Computed values

| Formula | Space group | Case | Theory | Result | measured |
|---|---|---|---|---|---|
| CaF2 | Fm-3m | - | PBE | incompressibility 79 GPa | bulk modulus 86.3 GPa (fluorite, 298 K, adiabatic) |
| molybdenum ditelluride (MoTe2) | - | two-dimensional structure, +1.2% uniaxial strain along a shortest lattice vector | Stillinger-Weber (force field) | strain energy 1.312 meV atom⁻¹; in-plane uniaxial stress (+ tensile, − compressive) 0.947 N/m | - |
| WMo3Se6Te2 | P3m1, No. 156 | - | rev-vdW-DF2 | average electron effective mass 0.56 m_0 | - |
| ordered TaS0.5Se1.5 | Cm, No. 8 | - | PBE+D3(BJ) | E − E(Pm ordering) -0.147 meV atom⁻¹ | - |